Simulation summary

| crystal | space group | case | functional | remark | vacuum work function [eV] | experiment |
|---|---|---|---|---|---|---|
| orthorhombic PtSi | Pnma | (010) surface, 9.1 Å film | LDA | - | 5.2 | PtSi (Pnma): work function 4.97 eV |
| Mg4Ni3 | C2/m | (001) surface, 10.7 Å film | r²SCAN | - | 3.3 | - |
| AuBiAsBr | R3m | sheet, 3 layers | PBE+D3(BJ) | doubtful | 5.5 | - |
| TiCrSb2 (titanium chromium antimonide) | #164 | (10-10)-oriented surface, slab thickness = 14.0 Å | LDA | - | 4.9 | - |
| rutile vanadium dioxide | - | (001)-oriented surface, slab thickness = 4.2 Å | vdW-DF-cx | - | 4.6 | VO2 (P21/c): work function 4.81 eV |
| ZrTe2 | P-3m1 | sheet, 4 layers | LDA | - | 5.1 | - |
| intermetallic Ir3Ni2 | #12 | (100)-oriented surface, slab thickness = 11.3 Å | LDA | - | 5.5 | - |
| Pd2Si | P-62m | (10-10) surface, 16.7 Å film | PBEsol | - | 4.7 | Pd2Si (P-62m): work function 5.1 eV |
| Ta2NbSi6 (tantalum niobium silicide) | #21 | (001)-oriented surface, slab thickness = 6.6 Å | PBEsol | - | 4.2 | - |
| δ′-LiAl3 | - | (111)-oriented surface, slab thickness = 11.6 Å | r²SCAN | - | 4.0 | - |
| intermetallic NbW4 | #69 | (010)-oriented surface, slab thickness = 9.0 Å | PBE | - | 4.3 | - |
| Sc2BC2 | - | (110)-cut slab, around 9 angstroms thick, outermost scandium swapped out for beryllium | vdW-DF-C09 | - | 5.6 | - |
| BeGeAs2 | #160 | (11-20)-oriented surface, slab thickness = 5.8 Å | PBE | - | 5.3 | - |
| rhombohedral molybdenum diboride | - | (11-20)-oriented surface, slab thickness = 9.1 Å | r²SCAN | - | 4.9 | - |
| intermetallic Cu2NiSn | #11 | (010)-oriented surface, slab thickness = 6.4 Å | AM05 | - | 4.5 | - |
| Ni2GeNb | #59 | (100)-oriented surface, slab thickness = 4.0 Å | PBE | - | 4.5 | - |